DFT results

Task: estimate the RPBE//rev-vdW-DF2 result for the reaction Ti(N(CH3)2)3(Cp)* → Ti(cyclo[CCHCHCHCH])(N(CH3)2)3* + H* on Si-terminated C54-TiSi2(111) precovered with 17.6 Ti per nm² (slab cell with a surface area of 1.82 nm²) (remark: the program warned about an electronic state; an adsorbed state may be short-lived).
Answer: activation energy from the adsorbed reactant 0.13 eV

Task: estimate the rev-vdW-DF2 result for the surface reaction AlClF_ads → AlCl_ads + F_ads on RuAl(110), Al/Ru termination (remark: this method missed its lab check).
Answer: activation energy from the adsorbed reactant 0.59 eV

Q: What does optB88-vdW//rev-vdW-DF2 give for adsorbed CH3CCHCCH3 → adsorbed CH3CCHCCH2 + adsorbed H on θ-CuAl2(101) with Al/Cu termination (remark: the same calculation in rev-vdW-DF2 missed its lab check; the surface itself rearranges)?
A: The activation energy from the adsorbed reactant is 1.04 eV.

Q: What does rev-vdW-DF2 give for the reaction CH2OH* → HCHO* + H* on Si-terminated HfSi(210) (axes b < c < a) (remark: this method missed its lab check)?
A: The activation energy from the adsorbed reactant is 0.57 eV.

Task: estimate the rev-vdW-DF2 result for the reaction Ru(Me-amd)2(CO)2* → Ru(Me-amd)(CO)2* + Me-amd* on Ru(10-15) precovered with 10.6 B per nm² (1.69 nm² cell, Me-amd: N,N'-dimethylacetamidinate) (remark: this method missed its lab check on clean surfaces' barriers; the surface itself rearranges; a bond is so stretched that an adsorbate may be little more than its pieces; the search may have missed a lower arrangement of the layer; only an estimate, as no saddle converged).
Answer: activation energy from the adsorbed reactant 0.23 eV

Q: What does rev-vdW-DF2 give for the reaction SiFCH3* → CH3* + SiF* on Ni/Si-terminated NiSi(010) (axes b < a < c) (remark: this method missed its lab check)?
A: The activation energy from the adsorbed reactant is 0.56 eV.

Q: What does rev-vdW-DF2 give for surface decomposition of Rh(CH2CHCH)* to Rh* + CH2CHCH* over Rh(100) (remark: this method missed its lab check)?
A: The activation energy from the adsorbed reactant is 0.26 eV.

Q: What does r²SCAN+rVV10//rev-vdW-DF2 give for cleavage of SiH2I2* into SiHI2* + H* on a δ-Ni2Si(100) slab (cell axes b < a < c) terminated by Ni and pre-covered by 5.7 Cl per nm² (slab cell with a surface area of 1.05 nm²) (remark: the same calculation in rev-vdW-DF2 missed its lab check on clean surfaces' barriers; an adsorbed state may be short-lived; it may split as it lands)?
A: The activation energy from the adsorbed reactant is 0.01 eV.

Task: estimate the r²SCAN+rVV10//rev-vdW-DF2 result for the elementary step (CH3)2NNH2* → CH3N(CH2)NH2* + H* on Br-covered Mo(110) with 5.3 preadsorbed Br atoms per nm² (slab cell with a surface area of 1.12 nm²) (remark: the same calculation in rev-vdW-DF2 missed its lab check on clean surfaces' barriers).
Answer: activation energy from the adsorbed reactant 0.52 eV and ETS(covered) − ETS(clean), both relative to the gas phase 0.74 eV

Task: estimate the RPBE//rev-vdW-DF2 result for the reaction Hf(MeCp)N* → Hf(MeCp)* + N* on Hf/N-terminated HfN(100) (remark: the saddle has no imaginary mode on a rigid slab).
Answer: activation energy from the adsorbed reactant 2.39 eV

Task: estimate the rev-vdW-DF2 result for the reaction SiH3CH3* → CH3* + SiH3* on Si-terminated Mo3Si(110) precovered with 5.9 I per nm² (1.35 nm² cell) (remark: this method missed its lab check on clean surfaces' barriers; the layer rearranges into a higher form than its reference, and a lower one may exist).
Answer: activation energy from the adsorbed reactant 1.54 eV and transition-state energy relative to the gas-phase reactant 1.32 eV

Task: estimate the RPBE//rev-vdW-DF2 result for the reaction Ir(hfac)(CO)2* → Ir(CO)2* + hfac* on Ir(111) precovered with 5.6 CO per nm² (1.61 nm² cell, hfac: hexafluoroacetylacetonate) (remark: DFT didn't follow the whole path; the reactant is unbound in this method, so this means little).
Answer: activation energy from the adsorbed reactant 0.77 eV

Q: What does RPBE//rev-vdW-DF2 give for SiHCl3* dissociation to SiHCl2* + Cl* over Si-precovered, Si-terminated NbSi2(10-12) (13.7 adatoms/nm²) (slab cell with a surface area of 1.53 nm²) (remark: the layer has a lower arrangement that the search missed; the reactant is unbound in this method, so this means little)?
A: The activation energy from the adsorbed reactant is 1.06 eV.

Task: estimate the RPBE//rev-vdW-DF2 result for CH3CH(ads) → CH3C(ads) + H(ads) on Al-terminated Ni2Al3(10-11).
Answer: activation energy from the adsorbed reactant 1.53 eV

Q: What does r²SCAN+rVV10//rev-vdW-DF2 give for the reaction HiPr-amd* → iPr-amd* + H* on Al-terminated NiAl(100) (HiPr-amd: N,N'-diisopropylacetamidine, iPr-amd: N,N'-diisopropylacetamidinate) (remark: the same calculation in rev-vdW-DF2 missed its lab check)?
A: The activation energy from the adsorbed reactant is 1.16 eV and the transition-state energy relative to the gas-phase reactant is -1.86 eV.

Task: estimate the r²SCAN+rVV10//rev-vdW-DF2 result for the reaction Ni(dmap)2* → Ni(CH3N(CH3)CH2C(CH3)O)(dmap)* + H* on Ni(111) (dmap: 1-dimethylamino-2-propoxide) (remark: the same calculation in rev-vdW-DF2 missed its lab check).
Answer: activation energy from the adsorbed reactant 1.04 eV and transition-state energy relative to the gas-phase reactant -1.94 eV